| Crystal | Symmetry | Case | observed | Functional | Remark | Result |
|---|---|---|---|---|---|---|
| La2Pd3InSn4 | P-4m2 | neutral Sn vacancy (site 2 of 3), 30-atom cell, from the pure elements | - | HSE06 | doubtful: it includes the strain energy of another functional's geometry | formation energy 1.96 eV |
| hexagonal Sb2Te | P-3m1, trigonal | I incorporated on the Te sublattice (6-fold site), substitution level 1/12 | - | r2SCAN+rVV10 | - | density of states within about 0.4 eV of the Fermi level 0.313 states/eV per atom |
| HfTi2AlN | Cmcm, orthorhombic | - | - | r2SCAN | - | density of states within about 0.4 eV of the Fermi level 0.517 states/eV per atom |
| InGa3Al2N6 | P31m, trigonal | - | - | r2SCAN | - | volume 11.6 Å³ per atom |
| AuAg8 | I4/mmm, tetragonal | (100) facet, 4.3 Å thick layer | - | r2SCAN | - | surface energy 1.07 J/m² |
| La3NbO7 | C2221 | W substituting for Nb, 1 in 4 | undoped La3NbO7 (phase not stated): band gap 3.9 eV (powder) | PBEsol | - | computed widest gap near the Fermi level 2.754 eV; computed gap between filled and empty levels 0.000 eV |
| VAl12 | Im-3, cubic | neutral Al interstitial, cell size N_atoms = 52 | - | LAK | - | density of states within about 0.4 eV of the Fermi level 0.428 states/eV per atom |
| Ni3In4 | C2/m, monoclinic | (001) facet, 4.9 Å thick layer | - | PBEsol | - | work function 4.27 eV |
| Mg5Sn2 | Ibam | - | - | PET-OMat-S (machine-learned potential) | - | formation energy -0.13 eV per atom |
| IrPdZnSn | I-4m2, tetragonal | - | - | PBEsol | - | elastic constant C13 173.1 GPa; elastic constant C33 231.2 GPa; elastic constant C44 65.91 GPa; Poisson's ratio (Hill average) 0.381; longitudinal speed of sound in a polycrystal 4.370 km/s; transverse speed of sound in a polycrystal 1.914 km/s |
| Ti4CuAl3 | P3m1, trigonal | - | - | PBEsol | - | density of states within about 0.4 eV of the Fermi level 0.883 states/eV per atom |
| Mn2CoGe | F-43m | Pd substituting for Ge, 1 in 8 | - | r2SCAN | - | lattice constant a 5.924 Å; mean distance from the doped site to its 8 nearest neighbours 2.616 Å; change in volume per atom -1.160 % |